Calculated properties

Within LAK on r2SCAN geometries, an H that isn't a hydroxyl's at an O vacancy holding one H (charge 0; with one electron trapped on metals) in amorphous Ga2O3 (remark: not checked against measurements; a learned potential made the glass; such forms are almost never the stable ones; some sites may ionize in a larger cell) is found to have a ¹H hyperfine Fermi contact term (23-site average) of 68 MHz, a minimum isotropic ¹H HFCC across 23 sites of -59 MHz, a maximum isotropic ¹H hyperfine coupling constant over 23 sites of 303 MHz, a site-to-site variation in the isotropic ¹H hyperfine coupling (1σ, 23 sites) of 88 MHz, an isotropic ¹H hyperfine coupling (mean over the 7 sites where it's bonded to 1 Ga) of 110 MHz and an isotropic ¹H hyperfine coupling (mean over the 13 sites where it's bonded to 2 Ga) of 42 MHz.

Within PBE0-D3(BJ), the gas-phase reaction HfCp(OiPr)3 → HfCpH(OiPr)2 + Me2CO (remark: not checked against measurements; the saddle lies below the separated products) is found to have a single-step enthalpy barrier at 298 K of 199.3 kJ mol⁻¹ and a ΔS‡ (298 K, 1 bar), one step of 2 J/(mol K).

Within r2SCAN+rVV10//rev-vdW-DF2, the reaction Ti(C2H4)CpCl2* → TiCpCl2* + C2H4* on Al-terminated γ-TiAl(110) (remark: this method puts whole depositions too far uphill; the energy of spin polarization is rev-vdW-DF2's; the slab's lower magnetic state isn't used) is found to have a reaction energy relative to isolated adsorbed species, without coadsorbate interactions of -0.57 eV.

The etch step Cl2(g) → Cl (on a further Si) + Cl (on a further Si), with the surface's Si-Si and Si-Si parted (the first reaction of Cl2 near the Ge-Si back bond of (*Si)GeCl3) on H-terminated Si(111) with one H per top-layer Si atom (surface area of 1.15 nm² per cell) was studied in transition-state theory on RPBE//r2SCAN+rVV10 (remark: r2SCAN+rVV10 missed its lab check on barriers; another bond may react more easily), where its log10 of the reaction rate per free site (s⁻¹) from the gas at 1 Torr and 25 °C equals -14.9, its log10 of the reaction rate per free site (s⁻¹) from the gas at 1 Torr and 250 °C equals -7.5 and its log10 of the reaction rate per free site (s⁻¹) from the gas at 1 Torr and 600 °C equals -3.5.

The reaction C3H8ClSi* + H2 → SiMe3Cl + H* at a full inhibitor layer of chlorotrimethylsilane (bound by SiMe3Cl → SiC3H8Cl* + ½ H2; 1.9 per nm²) on bare Ru(0001) (1.57 nm² cell) was studied in optB88-vdW//r2SCAN+rVV10 (remark: r2SCAN+rVV10 missed its lab check on layers' densities and losses; a barrierless path may exist; a higher saddle may lie on the way; some of the layer's molecules broke further as it was packed; the reference surface relaxed to a lower form; the surface rearranged as it relaxed), where its apparent activation energy relative to the separated reactants equals 0.36 eV.

anatase-type TiO₂ with Ti-site co-doping by 2 La and 1 Mo per 8 formula units (most favorable arrangement found, P1 symmetry, no external stress) was studied in DD-PBE0 on r2SCAN+rVV10 geometries (remark: not checked against measurements; the anatase cell is probably only metastable; the anatase cell is partly reconstructed), where its calculated band-gap energy equals 3.81 eV.

InP:S (F-43m, [S] = 1.2×10²¹ cm⁻³, 6.25% of the P sublattice) (periodically repeated neutral impurity, at the pure host's r2SCAN+rVV10 lattice constants, SOC not included) was studied in HSE06 on r2SCAN geometries (remark: this method missed its lab check), where its calculated doping-induced band gap change between the host-like band edges equals -0.103 eV.

the ZrF₃-NHZr(OH)₃ + HF reaction in water (Zr–N cleavage, cluster model of an oxidized Zr nitride surface) (3 additional explicit water molecules, 1 M etchant, pathway in which the metal first binds the incoming group) was studied in PBE0-D3(BJ)/SMD//B3LYP-D4 (remark: this method missed its lab check; the metal has fewer neighbors than in many solids, so may react far more easily than its film; the metal may hold too few waters; ωB97M-V's barriers on metals are below measured ones; forms with a further bridge, which can be much lower, were left out), where its activation free energy at 25 °C (largest rise from the reactants or any earlier minimum) equals 55.3 kJ mol⁻¹ and its log10 of the pseudo-first-order Eyring rate constant per bond in s⁻¹ at 25 °C and 1 mol/L etchant equals 3.1.

gallium-doped Hf₀.₇₅Zr₀.₂₅O₂ in the polar Pca2_1 phase, Ga on 6.25% of cation sites with compensating V_O on 1.56% of O sites (σ = 0, Hf₂₃Zr₇Ga₂O₆₃ SQS (one configuration), monodomain, direction 1 = longest axis, direction 3 = +P defined from the fluorite structure) was studied in r²SCAN (remark: not checked against measurements), where its d33 equals -1.1 pm/V, its d31 equals -5.6 pm/V, its d32 equals -2.1 pm/V, its d15 equals -5.9 pm/V, its d24 equals 9.9 pm/V and its piezoelectric strain coefficient d33,f of a laterally clamped film, along c equals -3.15 pm/V.

Within optB88-vdW//rev-vdW-DF2, CH₃CH₂CH₂CH₃ on a tetragonal MoSi₂(110) surface terminated by both Mo and Si atoms (remark: the same calculation in rev-vdW-DF2 missed its lab check on binding energies) is found to have a ΔG_ads (harmonic approximation, 200 °C, 10 Pa) of 0.54 eV, a ΔG_ads (harmonic approximation, 300 °C, 10 Pa) of 0.79 eV and a ΔG_ads (harmonic approximation, 400 °C, 10 Pa) of 1.02 eV.

initially clean Pd(110) after adsorption of 2.3 Cl atoms per nm² (surface area of 0.86 nm² per cell) was studied in r2SCAN+rVV10 (remark: from a provisional projection; its electronic state is in doubt; r2SCAN+rVV10's magnetism here may be an artefact), where its back-bond strength as mean ICOHP before modification, Pd–Pd bonds that stay intact at surface Pd bonding to 1 added Cl equals -0.99 eV and its average back-bond ICOHP to Pd after surface modification (unbroken bonds, surface Pd with 1 added Cl) equals -0.92 eV.

Substitutional Sb on the Cu site at the (111) intrinsic stacking fault in copper (Cu) (space group Fm-3m, cubic) was studied in RPBE on r2SCAN geometries (remark: not checked against measurements), where its ΔE_seg (site adjacent to the fault plane, nearest position, negative = segregation favored) equals -0.105 eV.

HCOOH(ads) → COOH(ads) + H(ads) on the Rh(211) surface was studied in harmonic transition-state theory on r2SCAN+rVV10//rev-vdW-DF2 (remark: the same calculation in rev-vdW-DF2 missed its lab check on barriers; the slab's lower magnetic state isn't used), where its log10 of the rate constant of the forward reaction in s⁻¹ at 200 °C equals 12.3, its log10 of the rate constant of the forward reaction in s⁻¹ at 300 °C equals 12.3, its log10 of the rate constant of the forward reaction in s⁻¹ at 400 °C equals 12.3, its log₁₀(k_−1/s⁻¹), reverse step, per site with θ = 1 for each reacting adsorbate, T = 300 °C equals 5.9 and its log10 γ at 300 °C, γ = reaction probability per gas-surface collision equals 0.0.

Within LDA on r2SCAN+rVV10 geometries, a free-standing (101) film of 6 cation layers cut from rutile (P42/mnm) SnO2 (with 1 HCl taken up on each face per 27 Å² cell) (remark: not checked against measurements) is found to have a γ_surf (mean of both faces, relative to the crystal and free HCl at 0 K) of 0.39 J/m², an energy relative to bulk rutile (P42/mnm) and isolated HCl at 0 K of 111.3 meV per cation and a mean HCl uptake energy per molecule, relative to the adsorbate-free film (negative if downhill) of -2.387 eV.

strontium gold silicide (SrAuSi₃) (space group I4mm, tetragonal) (cell and coordinates from the r²SCAN meta-GGA) was studied in HSE06 + Boltzmann transport with a constant mean free path (remark: the same calculation in r2SCAN missed its lab check; so anisotropic that a polycrystal's value can lie far from the mean), where its effective carrier density derived from the magnitude of the averaged Hall coefficient at 295 K equals 0.727 ×10²² cm⁻³ and its ratio of Hall mobility to mean free path (in nm) at 295 K equals 4.60 cm²/(V s).

an adlayer of OH on Si-terminated PtSi(011) (axes b < a < c) (1.58 nm² cell) was studied in rev-vdW-DF2 (remark: the surface itself rearranges; at best metastable in rev-vdW-DF2; may be far too high, as forms that rebuild the surface were set aside), where its work function at an adsorbate density of 12.7 nm⁻² equals 5.38 eV and its Bader net charge per adsorbed species (mean) at 12.7/nm² equals -0.77 e.

An O atom (neighbours Ga at 1.85 Å (which has 4 O), Ga at 1.85 Å (3 O), Zn at 1.98 Å (4 O); 2.8 Å from the defect) at an O vacancy holding one H (charge 0; as H on metal; the missing O was bonded to 2 Ga and 1 Zn; nearest metals Ga at 1.7 Å, Zn at 2.0 Å, Ga at 2.8 Å, Ga at 3.3 Å and Ga at 3.3 Å) in a-InGaZnO (In:Ga:Zn = 1:3:2) was studied in r²SCAN (remark: not checked against measurements; a learned potential made the glass; it may ionize in a larger cell; this form is never the stable one in HSE06), where its A_iso(¹⁷O) equals -79.0 MHz, its smallest-magnitude principal value of the ¹⁷O hyperfine tensor equals -66.0 MHz, its ¹⁷O HFC tensor principal value of intermediate magnitude equals -67.0 MHz and its principal ¹⁷O HFCC (largest in magnitude) equals -103 MHz.

a coherent rutile TiO₂/HfO₂ multilayer with periodic (110) stacking (1/1 cation-plane sequence, zero-stress Pm cell) was studied in HSE06 on r2SCAN+rVV10 geometries (remark: not checked against measurements), where its calculated band-gap energy equals 4.00 eV.

Mg-doped rutile TiO₂ with 1 Mg replacing Ti and 1 O vacancy per 8 formula units (pseudomorphic (110) film on SnO₂, lowest-energy arrangement identified, space group P1, parent rutile axes, a ≤ b) was studied in PBEsol (remark: not checked against measurements; for one orientation of the dopants; the cell is polar, so this may be a frozen ferroelectric's response; undoped rutile TiO2 comes out much too soft; includes local shifts around the defects), where its polarization P from ionic displacements and formal charges equals 15.8 μC/cm2.

Within RPBE//r2SCAN+rVV10, the reaction Si2H6(g) → SiH3* + SiH3* (dissociative adsorption) at the two atoms of one dimer (bare Si and bare Si) on otherwise hydrogen-covered Si₀.₅Ge₀.₅(001)-(2×1) surface, epitaxially strained to the Si lattice parameter (−2.0%) (A = 2.36 nm² per surface cell) (remark: not checked against measurements; one random arrangement of the alloy) is found to have an E_ads of the unreacted molecule (negative = bound) of 0.16 eV and a reaction energy with the separated reactants as the zero of energy, to the product of -1.79 eV.

A Zn atom (bonded to 4 O; 3.23 Å from the defect) at interstitial H (charge -1; as H on metal; nearest metals Ga at 1.7 Å, Zn at 1.7 Å, Zn at 2.8 Å, Ga at 3.1 Å and Zn at 3.2 Å) in InGaZnO₄ in the amorphous phase was studied in r²SCAN (remark: not checked against measurements; a learned potential made the glass; usually not the lowest form at this charge; without the cell's charged background, about 0.2 eV higher per unit of positive charge; with the core hole its sign may differ), where its initial-state Zn 1s core-level binding energy shift relative to the Zn average in the defect-free film equals 0.20 eV and its initial-state chemical shift of the Zn 1s XPS binding energy from the same atom's defect-free value equals -0.16 eV.

Within HSE06 on r2SCAN geometries, the coherent (111) twin boundary in zinc selenide (ZnSe) (space group F-43m, cubic) (rotation twin, 2% biaxial tensile strain in the plane) is found to have a change in electron potential energy across the fault in the direction of the cation face of 0.019 eV.

Within harmonic transition-state theory on optB88-vdW//rev-vdW-DF2, SiHCl(a) → SiCl(a) + H(a) on CoSi₂(110)-Co/Si (remark: the same calculation in rev-vdW-DF2 missed its lab check on barriers) is found to have a log10 of the rate constant of the forward reaction in s⁻¹ at 200 °C of 11.8, a log10 of the rate constant of the forward reaction in s⁻¹ at 300 °C of 12.0, a log10 of the rate constant of the forward reaction in s⁻¹ at 400 °C of 12.2 and a log₁₀(k_−1/s⁻¹), reverse step, per site with θ = 1 for each reacting adsorbate, T = 300 °C of 9.4.

the reaction TiCpCl3* + SiH3* → TiCpCl2* + SiH3Cl* on Si-terminated C54-TiSi2(111) was studied in harmonic transition-state theory on rev-vdW-DF2 (remark: this method missed its lab check on barriers; only an estimate, as no saddle converged), where its log10 of the site-normalized forward rate constant in s⁻¹ at unit coverages, 200 °C equals 7.2, its log10 of the site-normalized forward rate constant in s⁻¹ at unit coverages, 300 °C equals 8.0 and its log10 of the site-normalized forward rate constant in s⁻¹ at unit coverages, 400 °C equals 8.5.